Calculated properties

r²SCAN predicts that zinc blende GaN co-doped with 16.7% Ca and 16.7% Sn on the cation sites (unstressed, disorder represented by a single Ga32Ca8Sn8N48 quasirandom cell) (remark: not checked against measurements) has a total energy relative to the wurtzite structure of 24.5 meV per formula unit. GGA-PBEsol predicts that layered hexagonal (held flat) AlN with Sr on 4.17% of the cation sites and Ti on 4.17% of the cation sites (stress-free, one quasi-random Al44Sr2Ti2N48 cell) (remark: not checked against measurements) has a total energy relative to the wurtzite structure of 196.6 meV per formula unit. GGA-PBEsol gives iron-doped zinc blende AlN, 8.33 at.% on the cation sublattice (unstressed, disorder represented by a single Al44Fe4N48 quasirandom cell) (remark: not checked against measurements) a total energy relative to the wurtzite structure of 39.0 meV per formula unit. HSE06 on r2SCAN+rVV10 geometries gives beryllium and tin co-doped AlN, hexagonal BN-like polymorph with planarity enforced, 25% and 25% of cation sites respectively (unstressed, disorder represented by a single Al24Be12Sn12N48 quasirandom cell) (remark: not checked against measurements) a total energy relative to the wurtzite structure of 300.7 meV per formula unit. LDA gives B1-phase GaN with Be occupying 12.5% and Si occupying 12.5% of cation sites (unstressed, disorder represented by a single Ga36Be6Si6N48 quasirandom cell) (remark: the same calculation in r2SCAN+rVV10 missed its lab check) a total energy relative to the wurtzite structure of 834.6 meV per formula unit. LDA gives zinc blende GaN with P on 4.17% of the anion sites (stress-free, Ga48P2N46 cell) (remark: not checked against measurements) a total energy relative to the wurtzite structure of 10.6 meV per formula unit. r2SCAN+rVV10 gives B1-phase ZnO with Na occupying 16.7% and Y occupying 16.7% of cation sites (unstressed, disorder represented by a single Zn32Na8Y8O48 quasirandom cell) (remark: this method missed its lab check) a total energy relative to the wurtzite structure of -36.5 meV per formula unit. HSE06 on r2SCAN+rVV10 geometries gives zinc-blende AlN co-doped with 2.08% Si on the cation sublattice and 2.08% C on the anion sublattice (unstressed, disorder represented by a single Al47SiCN47 quasirandom cell) (remark: not checked against measurements) a total energy relative to the wurtzite structure of 51.8 meV per formula unit. r²SCAN gives layered hexagonal GaN alloyed with Cr (16.7% of the cation sublattice), flat layers imposed (unstressed, disorder represented by a single Ga40Cr8N48 quasirandom cell) (remark: not checked against measurements) a total energy relative to the wurtzite structure of 345.2 meV per formula unit. HSE06 on r2SCAN+rVV10 geometries predicts that zinc blende GaN co-doped with 4.17% Sr and 4.17% Ge on the cation sites (unstressed, disorder represented by a single Ga44Sr2Ge2N48 quasirandom cell) (remark: not checked against measurements) has a total energy relative to the wurtzite structure of 37.0 meV per formula unit. r²SCAN gives zinc blende GaN co-doped with 8.33% Be and 8.33% Zr on the cation sites (unstressed, disorder represented by a single Ga40Be4Zr4N48 quasirandom cell) (remark: not checked against measurements) a total energy relative to the wurtzite structure of 8.7 meV per formula unit. GGA-PBEsol gives layered hexagonal ZnO alloyed with Co (4.17% of the cation sublattice), flat layers imposed (unstressed, disorder represented by a single Zn46Co2O48 quasirandom cell) (remark: not checked against measurements; a structure has almost no gap, so the k-mesh may be too coarse) a total energy relative to the wurtzite structure of 121.8 meV per formula unit. GGA-PBEsol predicts that zinc blende Zn0.67Mg0.33O with uncompensated vacancies on 4.17% of the O sites (unstressed, disorder represented by a single Zn32Mg16O46 quasirandom cell) (remark: not checked against measurements) has a total energy relative to the wurtzite structure of 25.2 meV per formula unit. r2SCAN+rVV10 gives zinc blende GaN co-doped with 8.33% Sr and 8.33% Ge on the cation sites (unstressed, disorder represented by a single Ga40Sr4Ge4N48 quasirandom cell) (remark: not checked against measurements) a total energy relative to the wurtzite structure of 2.9 meV per formula unit. r²SCAN gives zinc blende ZnO with Li on 4.17% of the cation sites and B on 4.17% of the cation sites (stress-free, one quasi-random Zn44Li2B2O48 cell) (remark: not checked against measurements) a total energy relative to the wurtzite structure of 20.1 meV per formula unit. LDA predicts that zinc-blende AlN co-doped with 8.33% Ti on the cation sublattice and 8.33% C on the anion sublattice (unstressed, disorder represented by a single Al44Ti4C4N44 quasirandom cell) (remark: not checked against measurements) has a total energy relative to the wurtzite structure of 46.5 meV per formula unit. r2SCAN+rVV10 predicts that zinc blende GaN with Zn on 12.5% of the cation sites and W on 4.17% of the cation sites (stress-free, one quasi-random Ga40Zn6W2N48 cell) (remark: not checked against measurements) has a total energy relative to the wurtzite structure of 4.4 meV per formula unit. HSE06 on r2SCAN+rVV10 geometries gives Ce-doped layered hexagonal ZnO with charge-compensating cation vacancies (Ce on 2.08%, vacancies on 2.08% of cation sites), layers held flat (unstressed, disorder represented by a single Zn46CeO48 quasirandom cell) (remark: not checked against measurements) a total energy relative to the wurtzite structure of 134.5 meV per formula unit. r²SCAN predicts that layered hexagonal (held flat) ZnO with Se on 2.08% of the anion sites (fully relaxed Zn48O47Se supercell) (remark: not checked against measurements) has a total energy relative to the wurtzite structure of 129.5 meV per formula unit. HSE06 on r2SCAN+rVV10 geometries predicts that layered hexagonal AlN alloyed with Fe (4.17% of the cation sublattice), flat layers imposed (unstressed, disorder represented by a single Al46Fe2N48 quasirandom cell) (remark: not checked against measurements) has a total energy relative to the wurtzite structure of 212.3 meV per formula unit. r2SCAN+rVV10 gives zinc blende AlN co-doped with 8.33% Ga and 8.33% La on the cation sites (unstressed, disorder represented by a single Al40Ga4La4N48 quasirandom cell) (remark: not checked against measurements) a total energy relative to the wurtzite structure of 45.0 meV per formula unit. GGA-PBEsol gives B1-phase AlN with Li occupying 4.17% and P occupying 4.17% of cation sites (unstressed, disorder represented by a single Al44Li2P2N48 quasirandom cell) (remark: the same calculation in r2SCAN+rVV10 missed its lab check) a total energy relative to the wurtzite structure of 228.1 meV per formula unit. GGA-PBEsol predicts that rock salt AlN with Be on 16.7% of the cation sites and Zr on 16.7% of the cation sites (stress-free, one quasi-random Al32Be8Zr8N48 cell) (remark: the same calculation in r2SCAN+rVV10 missed its lab check) has a total energy relative to the wurtzite structure of 160.9 meV per formula unit. r²SCAN gives zinc blende GaN co-doped with 12.5% Li and 25% Ti on the cation sites (unstressed, disorder represented by a single Ga30Ti12Li6N48 quasirandom cell) (remark: not checked against measurements) a total energy relative to the wurtzite structure of 87.3 meV per formula unit.